First-principles data

amorphous InGaZnO4 of low density (5.24 g/cm³), O atom (bonded to 1 In, 1 Ga and 1 Zn; 2.73 Å from the defect) at interstitial H (charge -1; as a hydroxyl; nearest metals Ga at 2.5 Å, In at 2.6 Å, Zn at 2.8 Å, In at 3.0 Å and In at 3.1 Å) / r²SCAN (remark: not checked against measurements; a learned potential made the glass; metals trap two of the electrons, and in HSE06 such forms are almost never as stable as charge +1; without the cell's charged background, about 0.2 eV higher per unit of positive charge; with the core hole its sign may differ) / initial-state O 1s core-level binding energy shift relative to the O average in the defect-free film -0.16 eV / change in the atom's initial-state O 1s binding energy on introducing the defect -0.11 eV